Calculated properties

| Crystal | Symmetry | System | Functional | Remark | Result |
|---|---|---|---|---|---|
| KNi4Pb2 | I4/mcm | - | PBE | - | E_f 0.14 eV per atom |
| Na3PS2Se2 | Cc, monoclinic | Cc-type ordering | MACE-MPA-0 (machine-learned potential) | doubtful: the cells may differ in a second way, such as a distortion that only some of them made, so their differences needn't come from the stated change | E_f -0.83 eV per atom |
| CdMnTe2 | Cm, monoclinic | under biaxial strain of +0.75% in the (001) plane | CHGNet 0.3.0 (machine-learned potential) | - | elastic strain energy 0.418 meV/atom; average in-plane normal stress (+ tensile, − compressive) 0.287 GPa |
| zirconium germanate | I-4m2, tetragonal | at p = 8 GPa | PBEsol | - | electron effective mass m* 0.60 m_0 |
| NbVC | P3m1, trigonal | - | PBE | - | a-axis lattice constant 3.027 Å; cell length c 4.761 Å; crystallographic density Dx 6.851 g/cm3; mean distance to the closest neighbouring atom 2.095 Å |
| Al4InN5 | R-3m | - | PET-OMat-S (machine-learned potential) | - | bulk modulus B0 218 GPa |
| ThSn2O6 | P-31m, trigonal | - | PBEsol | - | shear modulus (VRH average) 65.40 GPa; VRH-averaged elastic modulus E 173.5 GPa; ω_max(Γ) of the simulation cell 665.8 cm-1; VRH Poisson's ratio 0.327; isotropic aggregate VP 5.803 km s⁻¹; aggregate shear-wave velocity VS 2.946 km s⁻¹ |
| Li4AgBr5 | I4/mmm, tetragonal | at p = 0.5 GPa | PBE | - | electron effective mass m* 0.39 m_0 |
| CuSnO2 | I4mm, tetragonal | - | LDA | - | average DOS within approximately ±0.2 eV of the Fermi level 0.524 states/eV per atom; mean Fermi velocity ⟨vF⟩ 3.269 10⁵ m/s |
| Ba2Mn2OSe2F2 | I4/mmm, tetragonal | without spin polarization | LDA+U | doubtful: it includes the strain energy of another functional's geometry | total energy relative to the ferromagnetically initialized calculation 2930 meV per Mn atom |
| Cd5ZnS5Se | P3m1, trigonal | at p = 0.5 GPa | HSE06@PBE | - | calculated energy band gap 1.56 eV |
| GeBi3SbTe7 | P3m1, trigonal | - | rev-vdW-DF2 | - | direction-averaged hole mass mh (harmonic mean) 0.093 m_0 |